First-principles data

PBEsol on HSE06 geometries gives a Si dangling bond (backed by two Si and one Ge, a centre of the Pb family) (charge 0; spin moment 1 μB; 0.9 Å into the Si0.5Ge0.5 from the interface; nearest its centre are Si at 0.0 Å, Si at 2.3 Å and Si at 2.3 Å) in a stack of SiO2/strained-Si0.5Ge0.5(001) (in-plane lattice constant of Si) (remark: atoms' shifts narrowly missed their lab check; one small model of the interface; the alloy is an ordered stand-in) an initial-state Si 2p binding-energy shift caused by the defect (one atom 0.0 Å from the defect's centre) of 0.02 eV, an initial-state Si 2p binding-energy shift caused by the defect (mean over 2 atoms 2.3 Å from the defect's centre) of 0.00 eV, an initial-state Ge 2p binding-energy shift caused by the defect (one atom 2.4 Å from the defect's centre) of -0.03 eV, an initial-state O 1s binding-energy shift caused by the defect (one atom 3.1 Å from the defect's centre) of -0.03 eV, an initial-state O 1s binding-energy shift caused by the defect (one atom 3.5 Å from the defect's centre) of -0.01 eV and an initial-state O 1s binding-energy shift caused by the defect (one atom 3.7 Å from the defect's centre) of 0.00 eV.
PBEsol on HSE06 geometries gives interstitial H (charge -1; 3.8 Å into the 4H-SiC from the interface; nearest its centre are H at 0.0 Å, Si at 1.8 Å and Si at 1.8 Å) in a stack of nitrided SiO2 layer on (11-20)-oriented 4H-SiC (remark: atoms' shifts narrowly missed their lab check; one small model of the interface) an initial-state Si 2p binding-energy shift caused by the defect (mean over 3 atoms 3.6 Å from the defect's centre) of -0.43 eV.
PBEsol on HSE06 geometries predicts that a Si dangling bond (backed by one Ge, one O and one Si) with added F (charge 0; 0.2 Å into the Si0.5Ge0.5 from the Si0.5Ge0.5/SiO2 interface at the channel's upper face; nearest its centre are F at 0.8 Å, Si at 0.8 Å and O at 2.1 Å) in a stack of HfO2/SiO2 on Si0.5Ge0.5(001) strained to Si (remark: atoms' shifts narrowly missed their lab check; one small model of the interface; the alloy is an ordered stand-in) has an initial-state Si 2p binding-energy shift caused by the defect (one atom 3.5 Å from the defect's centre) of -0.06 eV, an initial-state O 1s binding-energy shift caused by the defect (one atom 3.6 Å from the defect's centre) of -0.01 eV, an initial-state Si 2p binding-energy shift caused by the defect (one atom 3.6 Å from the defect's centre) of -0.05 eV, an initial-state Si 2p binding-energy shift caused by the defect (one atom 3.7 Å from the defect's centre) of 0.09 eV, an initial-state O 1s binding-energy shift caused by the defect (one atom 3.7 Å from the defect's centre) of -0.01 eV and an initial-state Si 2p binding-energy shift caused by the defect (one atom 3.8 Å from the defect's centre) of 0.03 eV.
PBEsol on HSE06 geometries predicts that a Si vacancy (charge -1; spin moment 1 μB; 4.6 Å into the Si from the interface; nearest its centre are Si at 0.8 Å, Si at 2.1 Å and Si at 2.2 Å) in a stack of HfO2/Si(001) (remark: atoms' shifts narrowly missed their lab check; one small model of the interface; atoms move off their sites) has an initial-state Si 2p binding-energy shift caused by the defect (one atom 0.8 Å from the defect's centre) of 0.61 eV, an initial-state Si 2p binding-energy shift caused by the defect (one atom 2.1 Å from the defect's centre) of -0.15 eV, an initial-state Si 2p binding-energy shift caused by the defect (one atom 2.2 Å from the defect's centre) of -0.35 eV, an initial-state Si 2p binding-energy shift caused by the defect (one atom 2.3 Å from the defect's centre) of -0.29 eV, an initial-state Si 2p binding-energy shift caused by the defect (one atom 3.3 Å from the defect's centre) of 0.10 eV and an initial-state Si 2p binding-energy shift caused by the defect (one atom 3.4 Å from the defect's centre) of -0.39 eV.
PBEsol on HSE06 geometries gives an N dangling bond (backed by two Si) with Se in place of the N (charge 0; 4.2 Å into the amorphous Si3N4 from the interface; nearest its centre are Se at 0.0 Å, Si at 2.1 Å and Si at 2.2 Å) in a stack of SiO2 on Si3N4 (remark: atoms' shifts narrowly missed their lab check; one small model of the interface) an initial-state Si 2p binding-energy shift caused by the defect (one atom 3.0 Å from the defect's centre, the lower in value of 2 sorts there) of -0.04 eV, an initial-state Si 2p binding-energy shift caused by the defect (one atom 3.0 Å from the defect's centre, the higher in value of 2 sorts there) of 0.09 eV, an initial-state Si 2p binding-energy shift caused by the defect (one atom 3.1 Å from the defect's centre) of 0.02 eV, an initial-state N 1s binding-energy shift caused by the defect (one atom 3.1 Å from the defect's centre) of 0.07 eV, an initial-state N 1s binding-energy shift caused by the defect (one atom 3.2 Å from the defect's centre, the lower in value of 2 sorts there) of -0.23 eV and an initial-state N 1s binding-energy shift caused by the defect (one atom 3.2 Å from the defect's centre, the higher in value of 2 sorts there) of -0.08 eV.
PBEsol on HSE06 geometries gives a Si vacancy (charge +1; spin moment 1 μB; 7.6 Å into the Si from the interface; nearest its centre are Si at 2.0 Å, Si at 2.1 Å and Si at 2.5 Å) in a stack of SiO2 on Si(001) under 1.5% biaxial tension (remark: atoms' shifts narrowly missed their lab check; one small model of the interface) an initial-state Si 2p binding-energy shift caused by the defect (one atom 2.0 Å from the defect's centre) of 0.78 eV, an initial-state Si 2p binding-energy shift caused by the defect (one atom 2.1 Å from the defect's centre) of 0.84 eV, an initial-state Si 2p binding-energy shift caused by the defect (one atom 2.5 Å from the defect's centre) of 0.32 eV, an initial-state Si 2p binding-energy shift caused by the defect (one atom 2.7 Å from the defect's centre) of 0.83 eV, an initial-state Si 2p binding-energy shift caused by the defect (one atom 3.5 Å from the defect's centre) of 0.53 eV and an initial-state Si 2p binding-energy shift caused by the defect (one atom 3.6 Å from the defect's centre) of 0.48 eV.